DFT results

## zinc telluride (No. 181), Zn-site Sn, sublattice concentration 1/12
r2SCAN+rVV10 results
ΔE_sub: 1.16 eV

## Rh3Cu4 (I4/mmm), (110) surface, 7.5 Å film
PET-OMat-S (machine-learned potential) results
E_surf: 1.94 J/m^2